{"compound": "amorphous InGaO_x (In/Ga = 2/1)", "system": "O atom (bonded to 3 In; 3.15 Å from the defect) at an O vacancy holding one H (charge -1; as H on metal; the missing O was bonded to 2 In and 1 Ga; nearest metals Ga at 1.9 Å, In at 2.1 Å, In at 2.3 Å, In at 3.2 Å and Ga at 3.3 Å)", "method": "HSE06 on r2SCAN geometries", "remark": "such values missed their lab check; a learned potential made the glass; metals trap two of the electrons, and in HSE06 such forms are almost never as stable as charge +1", "NQCC C_Q for ¹⁷O [MHz]": 3.38}
{"compound": "titanium-doped P6₃mc ZnO with 1.39% substitution on the zinc sublattice (5.9×10²⁰ dopant atoms/cm³)", "system": "periodic charge-neutral doping, pristine r2SCAN lattice constants, SOC not included", "method": "LAK on r2SCAN geometries", "remark": "not checked against measurements", "Fermi velocity relative to that of the undoped band, corrected for supercell zone folding": 0.98, "retained spectral weight (unfolded band, Fermi surface) [%]": 96, "projection of the band onto Ti atoms at the Fermi surface [%]": 1.9, "fraction of the band on the replaced host atom prior to doping, at the Fermi surface [%]": 0.6}
{"compound": "ordered Hf0.5Zr0.5O2", "space_group": "Pc", "system": "(Ta(Hf) + La(Zr)) complex, polar orthorhombic phase, Hf and Zr in alternate (001) planes, charge +1, spin 1/2, about C1 symmetry, nucleus: Zr with 7 O at 2.02 to 2.27 Å, 2.12 Å from the atom with the most spin", "method": "r2SCAN on HSE06 geometries", "remark": "a lower, rearranged state exists; the isotropic part is numerically unsure by about 3 MHz; the isotropic part lacks core polarization; in a test radical the isotropic part was over 25% off the all-electron value", "a_iso(⁹¹Zr) [MHz]": 12.8}
{"compound": "S on O's site near the interface of amorphous HfO2 on monolayer MoS2", "system": "1.2 Å into the amorphous HfO2 from interface 1, at a site bonded to 3 Hf", "method": "HSE06+D3(BJ)", "remark": "one site in one model; includes a wider rearrangement of the stack; this method missed its lab check", "effective correlation energy U (negative for negative-U behavior), charge state +1 [eV]": -0.90}
{"compound": "amorphous InGaZnO4 of low density (5.24 g/cm³)", "system": "In atom (bonded to 5 O; 3.43 Å from the defect) at an O vacancy with one H 4.2 Å away (charge -1; as H on metal; the missing O was bonded to 2 In and 1 Zn; the metals nearest to the vacant site are In at 1.6 Å, In at 1.8 Å, Zn at 2.2 Å, Zn at 2.6 Å and In at 3.4 Å)", "method": "LAK on r2SCAN geometries", "remark": "such values missed their lab check, which had only other elements; a learned potential made the glass; metals trap two of the electrons, and in HSE06 such forms are almost never as stable as charge +1", "¹¹⁵In NQCC (C_Q) [MHz]": 102}
{"compound": "m-phase ZrO2 (P21/c) containing strontium at 6.25% and tantalum at 12.5% of all cations", "system": "σ = 0, single SQS configuration, Zr26Ta4Sr2O64", "method": "HSE06", "remark": "not checked against measurements", "theoretical energy gap (counting any defect levels) [eV]": 5.10}
{"compound": "adsorbed (CH3)3CNH2 on Ru(0001) with preadsorbed CH3 at 5.9 per nm²", "system": "periodic surface cell of 1.02 square nanometres", "method": "rev-vdW-DF2", "d_min(N–Ru), adsorbate N to surface Ru [angstrom]": 2.31, "longest C-C bond length in the adsorbate [angstrom]": 1.54, "C–N bond distance in the adsorbate [angstrom]": 1.51}
{"compound": "O abstraction from HCOOH* forming CHOH* and O* on Mo(321) functionalized with 1.8 acac per nm²", "system": "1.67 nm² cell, acac: acetylacetonate", "method": "r2SCAN+rVV10//rev-vdW-DF2", "remark": "not checked against measurements; the layer has a lower arrangement that the search missed", "reaction energy at infinite separation of the adsorbed species [eV]": -1.18}
{"compound": "aqueous cleavage of the Ge-O bond in Ge(GeH3)3-OGeH3 (cluster model of germanium's native oxide) by H3PO4", "system": "3 added explicit waters, c(etchant) = 1 mol/L, along the associative path", "method": "PBE0-D3(BJ)/SMD//B3LYP-D4", "remark": "this method missed its lab check", "free energy of the pre-reaction complex with respect to the isolated reactants at 25 °C [kJ mol⁻¹]": 0.4, "G_rel of the 1st TS (forming Ge–O bond, 25 °C, zero at separated reactants) [kJ mol⁻¹]": 59.1, "ΔG_IM relative to the sum of the isolated reactants (adduct intermediate, T = 25 °C) [kJ mol⁻¹]": 26.3, "product-complex free energy at 25 °C, referenced to the free reactants [kJ mol⁻¹]": -7.2}
{"compound": "slab model of the orthorhombic Pca21 ZrO2 (100) surface (free-standing, 6 cation layers)", "system": "polar axis: c, supercell: 1×2 (51 Å²), surfaces: bare, defects per supercell: 1 Zn_Zr + 1 V_O, dopant position: outermost cation layer", "method": "r2SCAN on r2SCAN+rVV10 geometries", "remark": "not checked against measurements", "E_sol (wurtzite ZnO consumed, monoclinic ZrO2 released) [eV per Zn]": 0.094, "dopant-induced shift in the vacuum-level step ΔE_vac (dopant side minus far side) [eV]": 0.06}
{"compound": "amorphous indium gallium zinc oxide with an atomic ratio of In:Ga:Zn = 2:3:1", "system": "Zn atom (bonded to 5 O; 2.96 Å from the defect) at interstitial H (charge +1; as a hydroxyl; nearest metals Ga at 2.3 Å, Ga at 2.5 Å, Ga at 2.5 Å, Ga at 2.9 Å and Zn at 3.0 Å)", "method": "r2SCAN", "remark": "not checked against measurements; a learned potential made the glass; includes a lasting rearrangement of the glass; without the cell's charged background, about 0.2 eV higher per unit of positive charge; with the core hole its sign may differ", "initial-state ΔBE(Zn 1s) vs. the Zn mean in the defect-free film [eV]": 0.49, "initial-state ΔBE(Zn 1s) vs. the same atom without the defect [eV]": -0.02}
{"compound": "[CuBr2]⁻ in aqueous solution", "system": "S = 0 state in a linear coordination environment", "method": "B3LYP-D4/C-PCM with no outer waters", "ZPE correction [kJ mol⁻¹]": 3.8, "harmonic wavenumber of the Cu–ligand breathing mode (symmetric stretch) [cm⁻¹]": 172, "coordination number of Cu": 2}
{"compound": "Si(OEt)4 adsorbed on fluorinated anatase TiO2(101), with 5.2 terminal F and 5.2 bridging F per nm²", "system": "associative (non-dissociative) adsorption at 0.86 nm⁻²", "method": "r2SCAN+rVV10", "remark": "the gap nearly closes, so it's sensitive to the cell and method", "energy cost of deforming the surface to its adsorbed geometry [eV]": 0.01, "molecular deformation energy on adsorption [eV]": 0.04, "interaction term of the adsorption energy, with adsorbate and surface in their deformed geometries [eV]": -0.66, "dispersion component of the adsorption energy from the nonlocal correlation functional [eV]": -0.53}
{"compound": "Er-doped polar orthorhombic ZrO2 (Pca2₁) with Er on 6.25% of cation sites and charge-compensating vacancies on 1.56% of O sites", "system": "Zr30Er2O63 SQS (one configuration), (001) film strained biaxially by 0%, collective polarization reversal with role reversal of polar and spacer layers", "method": "r2SCAN+rVV10", "average anion displacement during polarization switching, measured against the cations [angstrom]": 0.528, "effective charge of an anion over its travel [e]": -1.97}
{"compound": "monoclinic hafnium(IV) oxide", "system": "(H(i) + Sc(Hf)) complex, charge +1, spin 1/2, about C1 symmetry, nucleus: Hf with 7 O at 2.02 to 2.26 Å, 2.15 Å from the atom with the most spin", "method": "DD-PBE0 on HSE06 geometries", "Voronoi spin population of the atom [electrons]": -0.013}
{"compound": "Sn on the Si site near the interface of Si4O5N2 on Si(001)", "system": "1.2 Å deep in the a-Si4O5N2 layer measured from interface 2, bonded to 1 N and 3 O", "method": "r2SCAN", "remark": "one site in one model; a metastable level in HSE06; includes a wider rearrangement of the stack; the same calculation in HSE06 missed its lab check", "(-1/-2) charge transition level above the Si VBM [eV]": 0.49}
{"compound": "amorphous InGaO_x (In/Ga = 3/1)", "system": "O atom (bonded to 3 In and 1 Ga; 3.59 Å from the defect) at interstitial H (charge +1; as a hydroxyl; nearest metals In at 2.4 Å, In at 2.6 Å, In at 2.6 Å, In at 2.8 Å and In at 2.9 Å)", "method": "LAK on r2SCAN geometries", "remark": "such values missed their lab check; a learned potential made the glass", "NQCC C_Q for ¹⁷O [MHz]": 1.59}
{"compound": "reaction SiH3CH3* → CH3* + SiH3* on Si-terminated Mo3Si(110) precovered with 7.4 CH3 per nm²", "system": "periodic surface cell of 1.35 square nanometres", "method": "harmonic transition-state theory on optB88-vdW//rev-vdW-DF2", "remark": "the same calculation in rev-vdW-DF2 missed its lab check on clean surfaces' barriers; the layer has a lower arrangement that the search missed; the layer rearranges into a higher form than its reference, and a lower one may exist", "log10 of the probability of reaction per impinging gas molecule at 300 °C, provided the layer does not block it": -11.7}
{"compound": "Pd substituting for one Zr atom at a depth of 4.3 Å in Si-terminated ZrSi2(021)", "system": "lattice constants c < a < b", "method": "rev-vdW-DF2", "remark": "this method missed its lab check on pure metals", "E_sub (Pd replacing Zr, solid Pd and Zr as references) [eV]": 3.06, "E_segr from a like site at 4.6 Å depth to this site (negative if exothermic) [eV]": 0.15}
{"compound": "Ca-doped polar orthorhombic HfO2 (Pca2₁) with Ca on 6.25% of cation sites and charge-compensating vacancies on 3.12% of O sites", "system": "uniform switching through the tetragonal structure, (001) film, ε_biax = -2%, one quasirandom Hf30Ca2O62 cell", "method": "HSE06 on r2SCAN+rVV10 geometries", "theoretical energy gap (at the transition state) [eV]": 5.42}
{"compound": "gas-phase formation of WCl3I2 and HCl from WCl4I and HI by protonolysis", "method": "r2SCAN-D4//ωB97X-D3(BJ)", "remark": "the same calculation in ωB97M-V missed its lab check on activation energies; the saddle lies below the separated products; strong spin-orbit coupling is left out", "ΔH‡ (298 K, doublet path, vs. separated reactants) [kJ mol⁻¹]": 5.4}
{"compound": "GaN(0001)–Al2SiO5 interface structure", "system": "N atom (bonded to 1 Si at 1.89 Å and 3 Ga at 1.97 to 1.98 Å; bonded to the added Si; 1.6 Å into the GaN from the interface at the Ga face (0001) of GaN) at a Ga dangling bond (backed by three N) with Si in place of the Ga (charge 0; 0.7 Å into the GaN from the interface at the Ga face (0001) of GaN) in a stack", "method": "HSE06 ΔSCF", "remark": "atoms' shifts narrowly missed their lab check; one small model of the interface", "N 1s CLS vs. the same atom with the defect absent [eV]": 0.14}
{"compound": "the reaction SiHCl3* → SiCl3* + H* on Si-terminated tetragonal WSi2(112) precovered with 14.5 F per nm²", "system": "1.24 nm² cell", "method": "harmonic transition-state theory on RPBE//rev-vdW-DF2", "remark": "the surface itself rearranges; the layer rearranges into a lower form than its reference; the layer has a lower arrangement that the search missed; counts from the reactant's rearranged layer; may include a further rebuilding of the surface; the barrier may be too low, as DFT didn't follow the whole path; may be too fast, as any rise to the separated fragments isn't counted; the reactant is unbound in this method, so this means little", "log₁₀ of the forward rate constant k_f (s⁻¹) at 200 °C": -8.3, "log₁₀ of the forward rate constant k_f (s⁻¹) at 300 °C": -4.6, "log₁₀ of the forward rate constant k_f (s⁻¹) at 400 °C": -2.0}
{"compound": "Si vacancy with added 3 H near the interface of HfO2/SiO2 on Si(001)", "system": "at a depth of 3.0 Å in Si, measured from interface 1 between its upper (001) face and SiO2", "method": "r2SCAN", "remark": "one site in one model; a nearby site is lower; a lower state of another sort isn't counted; not checked against measurements", "binding energy (positive if bound) relative to 3 separate atoms of interstitial H 6.5 Å into the Si (Fermi level at the VBM of Si) [eV]": 5.54, "binding energy (positive if bound) relative to 3 separate atoms of interstitial H 6.5 Å into the Si (Fermi level at mid-gap of Si) [eV]": 6.63}
{"compound": "vacancy-compensated Mg-doped Hf0.25Zr0.75O2 (monoclinic, P21/c) with 3.12% Mg on cation sites and 1.56% vacancies on O sites", "system": "σ = 0, single SQS configuration, Zr24Hf7MgO63", "method": "r2SCAN", "remark": "not checked against measurements", "minimum pseudocubic lattice parameter [angstrom]": 5.149, "intermediate pseudocubic lattice constant [angstrom]": 5.205, "longest pseudocubic lattice constant [angstrom]": 5.319}
{"compound": "aqueous cleavage of the Si-Si bond of SiH(OSiH3)2-SiH3 (a cluster model of silicon's native oxide) by acid hydrolysis with H3O⁺", "system": "3 added explicit waters, c(etchant) = 1 mol/L, direct no-adduct path instead of the lowest path located", "method": "ωB97M-V/C-PCM//B3LYP-D4", "remark": "this method missed its lab check; probably too high, as the hydronium must stay beside the bond", "Gibbs free energy barrier at 25 °C (largest rise from the reactants or any preceding minimum) [kJ mol⁻¹]": 187.0}
{"compound": "hexagonal La2O3", "space_group": "P-3m1", "system": "N on O's site next to Y on La's site, charge 0, spin 1/2, on the O site with 6 La at a mean 2.73 Å, about Cs symmetry, nucleus: La with 6 O at 2.36 to 2.76 Å and 1 N at 2.77 Å, 2.77 Å from the atom with the most spin, mean of 2 alike", "method": "r2SCAN on HSE06 geometries", "remark": "the isotropic part lacks core polarization", "A_iso(¹³⁹La) [MHz]": 14.7, "¹³⁹La dipolar hyperfine term A_dip (A∥ = A_iso + 2A_dip) [MHz]": 12.3}
{"compound": "SiH2I2 + TiCl4 → SiHClI2 + TiHCl3 (gas-phase ligand exchange)", "method": "PBE0-D3(BJ)//ωB97X-D3(BJ)", "remark": "not checked against measurements; part of the path wasn't followed, so the barrier may be higher", "enthalpy barrier at 298 K for the singlet channel relative to the free reactants [kJ mol⁻¹]": 91.9}
{"compound": "beta-Ga2O3", "space_group": "C2/m", "system": "Hf on Ga's site next to interstitial O, in its lowest form at each charge", "method": "HSE06", "remark": "the pair may not be bound; not checked against measurements", "V_rel (q = +2, E_F = VBM) [Å³]": 15.7, "ΔV_rel (q = +2, E_F = E_C) [Å³]": 30.5}
{"compound": "a shorted capacitor of polar (Pca21) HfO2 (111) between Ru(0001) electrodes", "system": "6 cation planes thick, hcp Ru strained to fit the film, abrupt single-domain model, polarization counted from cubic fluorite, polarized from bottom to top, with one O vacancy just under cation plane 2 from the bottom (by its place in the cubic fluorite), on a site that is threefold in the bulk, one per 45 Å², neutral cell, planes counted from the interface that the polarization points away from", "method": "r2SCAN+rVV10", "remark": "not checked against measurements; the defect may be spread over several sites", "N(E_F) in cation plane 1 [per eV per cation]": 0.17, "N(E_F) in cation plane 2 [per eV per cation]": 0.0074, "N(E_F) in cation plane 3 [per eV per cation]": 0.00028, "N(E_F) in cation plane 4 [per eV per cation]": 0.00037, "N(E_F) in cation plane 5 [per eV per cation]": 0.0068, "N(E_F) in cation plane 6 [per eV per cation]": 0.14}
{"compound": "Si-terminated hexagonal MoSi2(10-11) with adsorbed MoBr3", "method": "optB88-vdW//rev-vdW-DF2", "remark": "the same calculation in rev-vdW-DF2 missed its lab check on binding energies; the surface itself rearranges; some starts fell apart, so it may be short-lived", "harmonic Gibbs free energy of adsorption at 10 Pa and 200 °C [eV]": -2.48, "harmonic Gibbs free energy of adsorption at 10 Pa and 300 °C [eV]": -2.18, "harmonic Gibbs free energy of adsorption at 10 Pa and 400 °C [eV]": -1.88}
{"compound": "ordered AlSb0.125As0.875", "space_group": "F-43m", "system": "point defect H(i), alloy with ordered site occupancies", "method": "DD-RSH-CAM", "remark": "a lower state may be missing; this method missed its lab check", "(-/+) defect level above the top of the valence band [eV]": 0.74, "(-/+) defect level below the bottom of the conduction band [eV]": 1.05}